DFT results

wurtzite AlN with 27.1% Sc on the cation sublattice, fully relaxed, single Al$_{35}$Sc$_{13}$N$_{48}$ SQS, single domain
functional: r²SCAN+rVV10
piezoelectric tensor element e33: 2.24 C/m2
piezoelectric tensor element e31: -0.72 C/m2
piezoelectric tensor element e15: -0.26 C/m2
effective e$_{31}$ of a clamped film: -1.94 C/m2

wurtzite AlN with substitutional Be on 6.25% of cations, charge-compensated by N vacancies on 2.08% of the N sublattice, fully relaxed, single Al$_{45}$Be$_{3}$N$_{47}$ SQS, single domain
functional: r²SCAN
remark: not checked against measurements
piezoelectric tensor element e33: 1.48 C/m2
piezoelectric tensor element e31: -0.51 C/m2
piezoelectric tensor element e15: -0.26 C/m2
effective e$_{31}$ of a clamped film: -0.94 C/m2

wurtzite AlN co-doped with Mg (8.33% of cation sites) and Si (8.33% of cation sites), (0001) growth plane, +1% biaxial strain, one quasi-random Al$_{40}$Mg$_{4}$Si$_{4}$N$_{48}$ simulation cell, free of domain walls
functional: r²SCAN
remark: not checked against measurements
piezoelectric tensor element e33: 1.63 C/m2
piezoelectric tensor element e31: -0.51 C/m2
piezoelectric tensor element e15: -0.23 C/m2
effective e$_{31}$ of a clamped film: -1.01 C/m2

wurtzite Al0.75Sc0.25N with As on 4.17% of the anion sites, stress-free, one quasi-random Al36Sc12N46As2 cell, single domain
functional: LDA
remark: not checked against measurements
piezoelectric tensor element e33: 2.20 C/m2
piezoelectric tensor element e31: -0.68 C/m2
piezoelectric tensor element e15: -0.28 C/m2
effective e$_{31}$ of a clamped film: -1.76 C/m2

wurtzite AlN with 16.7% Gd on the cation sublattice, fully relaxed, single Al$_{40}$Gd$_{8}$N$_{48}$ SQS, single domain
functional: r²SCAN
remark: not checked against measurements
piezoelectric tensor element e33: 1.53 C/m2
piezoelectric tensor element e31: -0.66 C/m2
piezoelectric tensor element e15: -0.39 C/m2
effective e$_{31}$ of a clamped film: -1.24 C/m2

polar o-HfO$_{2}$ with 3.12% of the cations replaced by Ba and 1.56% of the O sites left vacant as compensation, single-domain (111) epitaxial film at 0% in-plane biaxial strain, single Hf$_{31}$BaO$_{63}$ SQS, 1 ∥ long axis, 3 ∥ polarization defined relative to the fluorite phase
functional: LDA
remark: not checked against measurements
piezoelectric tensor element e33: -1.55 C/m2
piezoelectric tensor element e31: -1.27 C/m2
piezoelectric tensor element e32: -1.54 C/m2
piezoelectric tensor element e15: -0.17 C/m2
piezoelectric tensor element e24: 0.62 C/m2

wurtzite AlN:Zr with 6.25% cation-site substitution and 2.08% of cation sites vacant for charge compensation, fully relaxed, single Al$_{44}$Zr$_{3}$N$_{48}$ SQS, single domain
functional: r²SCAN
remark: not checked against measurements
piezoelectric tensor element e33: 2.06 C/m2
piezoelectric tensor element e31: -0.60 C/m2
piezoelectric tensor element e15: -0.27 C/m2
effective e$_{31}$ of a clamped film: -1.30 C/m2

layered Al-doped Pca2₁ HfO$_{2}$, Al on 6.25% of cation sites filling adjacent cation planes ⊥ b in turn, with compensating vacancies on 1.56% of O sites, σ = 0, Hf$_{30}$Al$_{2}$O$_{63}$ simulation cell, monodomain, direction 1 = longest axis, direction 3 = +P defined from the fluorite structure
functional: PBEsol
remark: not checked against measurements
piezoelectric tensor element e33: -1.59 C/m2
piezoelectric tensor element e31: -2.09 C/m2
piezoelectric tensor element e32: -1.50 C/m2
piezoelectric tensor element e15: -0.30 C/m2
piezoelectric tensor element e24: 0.68 C/m2

polar o-HfO$_{2}$ with 3.12% of the cations replaced by Ca and 1.56% of the O sites left vacant as compensation, zero external stress, one Hf$_{31}$CaO$_{63}$ SQS supercell, one domain, index 1 for the long axis and 3 for the polar axis, pointing along P relative to fluorite
functional: PBEsol
remark: not checked against measurements
piezoelectric tensor element e33: -1.22 C/m2
piezoelectric tensor element e31: -1.33 C/m2
piezoelectric tensor element e32: -1.38 C/m2
piezoelectric tensor element e15: -0.20 C/m2
piezoelectric tensor element e24: 0.62 C/m2

wurtzite BeO with 8.33% Zn on the cation sublattice, fully relaxed, single Be$_{44}$Zn$_{4}$O$_{48}$ SQS, single domain
functional: r²SCAN
remark: not checked against measurements
piezoelectric tensor element e33: 0.36 C/m2
piezoelectric tensor element e31: -0.21 C/m2
piezoelectric tensor element e15: -0.07 C/m2
effective e$_{31}$ of a clamped film: -0.29 C/m2

polar orthorhombic (Pca21) HfO2 with uncompensated vacancies on 3.12% of the O sites, (111) film at +2% biaxial strain, Hf32O62 cell, single domain, axis 1 the long one and 3 along the polarization as counted from fluorite
functional: r²SCAN
remark: not checked against measurements
piezoelectric tensor element e33: -1.58 C/m2
piezoelectric tensor element e31: -2.61 C/m2
piezoelectric tensor element e32: -1.66 C/m2
piezoelectric tensor element e15: -0.45 C/m2
piezoelectric tensor element e24: 0.62 C/m2

wurtzite Al$_{0.67}$Sc$_{0.33}$N with 8.33% La on the cation sublattice, (0001) growth plane, +2% biaxial strain, one quasi-random Al$_{28}$Sc$_{16}$La$_{4}$N$_{48}$ simulation cell, free of domain walls
functional: PBEsol
remark: not checked against measurements
piezoelectric tensor element e33: 3.15 C/m2
piezoelectric tensor element e31: -0.68 C/m2
piezoelectric tensor element e15: -0.30 C/m2
effective e$_{31}$ of a clamped film: -3.09 C/m2